Computed values

Calculations on Mn5Rh6Zn (Immm) with r2SCAN meta-GGA yield a plasma frequency of 3.42 eV, a rms Fermi velocity of 3.01 ×10⁵ m/s, a resistivity times mean free path of 14.9 ×10⁻¹⁶ Ω m², a lowest plasma frequency of 2.12 eV, a highest plasma frequency of 4.33 eV and a resistivity times mean free path along best axis of 9.59 ×10⁻¹⁶ Ω m².
Calculations on intermetallic Nb2IrAu (P4/mmm, No. 123) with r2SCAN meta-GGA yield an elastic constant (C11) of 392 GPa, an elastic constant (C12) of 117 GPa, an elastic constant (C13) of 164 GPa, an elastic constant (C33) of 330 GPa, an elastic constant (C44) of 125 GPa and an elastic constant (C66) of 43.0 GPa.